DFT results

[HSE06 with spin–orbit coupling] C6H12CaO14P2 [P-1], p-type transport (remark: The holes are so heavy that they may hop rather than move in bands, which the calculation assumes): Seebeck coefficient (1e+18 cm⁻³ doping, 600 K) = 806 μV/K, Seebeck coefficient (1e+19 cm⁻³ doping, 600 K) = 608 μV/K, Seebeck coefficient (1e+20 cm⁻³ doping, 600 K) = 409 μV/K, Seebeck coefficient (1e+21 cm⁻³ doping, 600 K) = 205 μV/K
[r²SCAN+U with spin–orbit coupling] Li2NiO2 [Immm], conduction-band electrons: Seebeck coefficient (1e+18 cm⁻³ doping, 600 K) = -739 μV/K, Seebeck coefficient (1e+19 cm⁻³ doping, 600 K) = -541 μV/K, Seebeck coefficient (1e+20 cm⁻³ doping, 600 K) = -345 μV/K, Seebeck coefficient (1e+21 cm⁻³ doping, 600 K) = -164 μV/K
[HSE06 with spin–orbit coupling] RuB2 [Pmmn], electrons: Seebeck coefficient (1e+18 cm⁻³ doping, 600 K) = 2 μV/K, Seebeck coefficient (1e+19 cm⁻³ doping, 600 K) = 2 μV/K, Seebeck coefficient (1e+20 cm⁻³ doping, 600 K) = 2 μV/K, Seebeck coefficient (1e+21 cm⁻³ doping, 600 K) = 1 μV/K
[r²SCAN with spin–orbit coupling] CuCdAlTe3 [Cm], electrons: Seebeck coefficient (1e+18 cm⁻³ doping, 600 K) = -404 μV/K, Seebeck coefficient (1e+19 cm⁻³ doping, 600 K) = -242 μV/K, Seebeck coefficient (1e+20 cm⁻³ doping, 600 K) = -158 μV/K, Seebeck coefficient (1e+21 cm⁻³ doping, 600 K) = -51 μV/K
[HSE06 with spin–orbit coupling] GaRhF6 [R-3], conduction-band electrons: Seebeck coefficient (1e+18 cm⁻³ doping, 600 K) = -776 μV/K, Seebeck coefficient (1e+19 cm⁻³ doping, 600 K) = -578 μV/K, Seebeck coefficient (1e+20 cm⁻³ doping, 600 K) = -380 μV/K, Seebeck coefficient (1e+21 cm⁻³ doping, 600 K) = -189 μV/K
[HSE06 with spin–orbit coupling] Mg(HSeO3)2 [P21/c], conduction-band electrons: Seebeck coefficient (1e+18 cm⁻³ doping, 600 K) = -675 μV/K, Seebeck coefficient (1e+19 cm⁻³ doping, 600 K) = -477 μV/K, Seebeck coefficient (1e+20 cm⁻³ doping, 600 K) = -283 μV/K, Seebeck coefficient (1e+21 cm⁻³ doping, 600 K) = -116 μV/K
[HSE06 with spin–orbit coupling] BaAu2F12 [P-4m2], conduction-band electrons: Seebeck coefficient (1e+18 cm⁻³ doping, 600 K) = -725 μV/K, Seebeck coefficient (1e+19 cm⁻³ doping, 600 K) = -526 μV/K, Seebeck coefficient (1e+20 cm⁻³ doping, 600 K) = -330 μV/K, Seebeck coefficient (1e+21 cm⁻³ doping, 600 K) = -142 μV/K
[HSE06 with spin–orbit coupling] LiMg2RuH7 [P63/mmc], conduction-band electrons: Seebeck coefficient (1e+18 cm⁻³ doping, 600 K) = -672 μV/K, Seebeck coefficient (1e+19 cm⁻³ doping, 600 K) = -474 μV/K, Seebeck coefficient (1e+20 cm⁻³ doping, 600 K) = -280 μV/K, Seebeck coefficient (1e+21 cm⁻³ doping, 600 K) = -117 μV/K
[HSE06 with spin–orbit coupling] Cu2InGaS4 [I-4], p-type transport: Seebeck coefficient (1e+18 cm⁻³ doping, 600 K) = 702 μV/K, Seebeck coefficient (1e+19 cm⁻³ doping, 600 K) = 504 μV/K, Seebeck coefficient (1e+20 cm⁻³ doping, 600 K) = 308 μV/K, Seebeck coefficient (1e+21 cm⁻³ doping, 600 K) = 131 μV/K
[HSE06 with spin–orbit coupling] TlSbP2S6 [P21], conduction-band electrons: Seebeck coefficient (1e+18 cm⁻³ doping, 600 K) = -664 μV/K, Seebeck coefficient (1e+19 cm⁻³ doping, 600 K) = -467 μV/K, Seebeck coefficient (1e+20 cm⁻³ doping, 600 K) = -276 μV/K, Seebeck coefficient (1e+21 cm⁻³ doping, 600 K) = -111 μV/K
[HSE06 with spin–orbit coupling] PtP2O6 [Pmna], p-type transport (remark: The holes are so heavy that they may hop rather than move in bands, which the calculation assumes): Seebeck coefficient (1e+18 cm⁻³ doping, 600 K) = 804 μV/K, Seebeck coefficient (1e+19 cm⁻³ doping, 600 K) = 606 μV/K, Seebeck coefficient (1e+20 cm⁻³ doping, 600 K) = 407 μV/K, Seebeck coefficient (1e+21 cm⁻³ doping, 600 K) = 208 μV/K
[HSE06 with spin–orbit coupling] WMo3Se4S4 [P3m1], p-type transport: Seebeck coefficient (1e+18 cm⁻³ doping, 600 K) = 602 μV/K, Seebeck coefficient (1e+19 cm⁻³ doping, 600 K) = 406 μV/K, Seebeck coefficient (1e+20 cm⁻³ doping, 600 K) = 217 μV/K, Seebeck coefficient (1e+21 cm⁻³ doping, 600 K) = 75 μV/K
[HSE06 with spin–orbit coupling] Ag2Al2SeS3 [C2], electrons: Seebeck coefficient (1e+18 cm⁻³ doping, 600 K) = -392 μV/K, Seebeck coefficient (1e+19 cm⁻³ doping, 600 K) = -203 μV/K, Seebeck coefficient (1e+20 cm⁻³ doping, 600 K) = -66 μV/K
[r²SCAN with spin–orbit coupling] Cs3AuGe4 [Pmmn], p-type transport (remark: The undoped crystal's own electrons and holes change the coefficient by 10 μV/K or more up to 10¹⁸ per cm³ at 900 K, and the second set's often at heavier doping and lower temperature too. Those values hang on the gap, and on giving electrons and holes the same relaxation time. r2SCAN usually makes a gap too narrow. HSE06 gives these bands a gap of 1.24 eV): Seebeck coefficient (1e+18 cm⁻³ doping, 600 K) = 690 μV/K, Seebeck coefficient (1e+19 cm⁻³ doping, 600 K) = 492 μV/K, Seebeck coefficient (1e+20 cm⁻³ doping, 600 K) = 296 μV/K, Seebeck coefficient (1e+21 cm⁻³ doping, 600 K) = 122 μV/K
[r²SCAN with spin–orbit coupling] BiInO4 [P2/c], conduction-band electrons (remark: The undoped crystal's own electrons and holes change the coefficient by 10 μV/K or more up to 10¹⁹ per cm³ at 600 K and up to 10¹⁹ at 900 K, and the second set's often at heavier doping and lower temperature too. Those values hang on the gap, and on giving electrons and holes the same relaxation time. r2SCAN usually makes a gap too narrow. HSE06 gives these bands a gap of 1.16 eV): Seebeck coefficient (1e+18 cm⁻³ doping, 600 K) = -165 μV/K, Seebeck coefficient (1e+19 cm⁻³ doping, 600 K) = -140 μV/K, Seebeck coefficient (1e+20 cm⁻³ doping, 600 K) = -52 μV/K
[r²SCAN with spin–orbit coupling] arsenopyrite-type FeAsSe, p-type transport (remark: The undoped crystal's own electrons and holes change the coefficient by 10 μV/K or more up to 10¹⁹ per cm³ at 600 K and up to 10²⁰ at 900 K, and the second set's often at heavier doping and lower temperature too. Those values, of which some even have their sign reversed, hang on the gap, and on giving electrons and holes the same relaxation time. r2SCAN usually makes a gap too narrow): Seebeck coefficient (1e+18 cm⁻³ doping, 600 K) = 82 μV/K, Seebeck coefficient (1e+19 cm⁻³ doping, 600 K) = 489 μV/K, Seebeck coefficient (1e+20 cm⁻³ doping, 600 K) = 383 μV/K, Seebeck coefficient (1e+21 cm⁻³ doping, 600 K) = 198 μV/K